Simulation summary

Compound; Symmetry; Case; Theory; Remark; Result
ZrPtGe2; P4/nmm; -; MACE-MPA-0 (machine-learned potential); -; "single-crystal elastic constant C44 81.88 GPa; Poisson's ratio (Hill) 0.271; isotropic aggregate VP 4.824 km s⁻¹; shear sound speed (polycrystalline) 2.704 km s⁻¹; Debye temperature from elastic constants 344.1 K"
In4GaAlP6; Cm; with the lattice vectors of In4GaAlAs6; DFT (r2SCAN); -; "average nearest-neighbor distance 2.557 Å; average of the 4 shortest interatomic distances from the P site 2.583 Å"
CaPdBN; P4/nmm; (110)-plane biaxial strain: +3%; hybrid DFT (HSE06); doubtful; strain-induced change in total energy 18.46 meV atom⁻¹
MnGa4; Im-3m; +4.5% [110]/[001] shear strain; DFT (r2SCAN); not the ground state; net magnetization 0.2 μB per atom